Computed values

Q: What does r²SCAN+U+rVV10 give for ZnMn3O10 (P1)?
A: The volume is 13 Å³ per atom.

Q: What does r²SCAN+U give for Bi$_{2}$CoSbO$_{8}$ (Cmmm, #65)?
A: The minimum Co–O interatomic distance is 2.00 Å, the minimum Sb–O interatomic distance is 2.00 Å and the minimum Bi–O interatomic distance is 2.15 Å.

Task: estimate the r²SCAN result for RhIrP (F$\bar{4}$3m, #216).
Answer: Fermi-level density of states g(E$_{F}$) in the presence of SOC 0.28 per eV per atom and atomization energy per atom with SOC 5.66 eV per atom

Task: estimate the r²SCAN result for Ba$_{2}$ZnGa$_{4}$Ge$_{3}$ (P$\bar{4}$m2, #115).
Answer: minimum Ga–Ge interatomic distance 2.61 Å, minimum Zn–Ga interatomic distance 2.66 Å and minimum Ba–Zn interatomic distance 3.44 Å

Q: What does r²SCAN give for NaCl-type ZrAs?
A: The Im ε$_{inter}$ at ħω = 3 eV is 11 and the Im ε$_{inter}$ at ħω = 5 eV is 12.

Task: estimate the HSE result for SrPd$_{2}$Bi$_{2}$ (P4/nmm, #129).
Answer: calculated energy gap including spin-orbit interaction 0.00 eV
In the lab, SrPd2Bi2 (P4/nmm) shows a band gap of 0 eV (CaBe2Ge2 type, a metal, no gap).

Q: What does r²SCAN+rVV10 give for ordered AgTe$_{0.5}$SeS$_{0.5}$ (Cmc2$_{1}$, #36)?
A: The per-atom electron population of the occupied Ag(4d) states is 9.8, the barycentre of the filled part of the Ag 4d band referenced to the valence band edge E$_{v}$ is -3.36 eV, the per-atom electron population of the occupied Te(5s) states is 1.8, the barycentre of the filled part of the Te 5s band referenced to the valence band edge E$_{v}$ is -12.10 eV, the per-atom electron population of the occupied Te(5p) states is 3.3 and the per-atom electron population of the occupied Se(4p) states is 4.6.

Q: What does r²SCAN give for V5Cr4Ru (P4/mmm)?
A: The (ρλ)_max (worst transport axis) is 16.2 ×10⁻¹⁶ Ω m² and the current spin polarisation P is -26 %.